Simulation summary

InGaZnO₄ (amorphous, low density, 5.24 g/cm³), O atom (bonded to 1 In and 2 Ga at 1.84 to 2.30 Å), melt-quench model no. 8, without defects by r2SCAN with semicore states (remark: such values missed their lab check; a learned potential made the glass) → ¹⁷O quadrupole coupling C_Q (eQV_zz/h) 5.13 MHz